Calculated properties

LDA gives La<sub>4</sub>Te<sub>2</sub>Se<sub>2</sub>H<sub>3</sub>F [Cm, no. 8] (remark: doubtful: it includes the strain energy of another functional's geometry) a mixing energy relative to La<sub>2</sub>TeSeH<sub>2</sub> and La<sub>2</sub>TeSeF<sub>2</sub> in the P-6m2 structure of 3.878 meV atom⁻¹.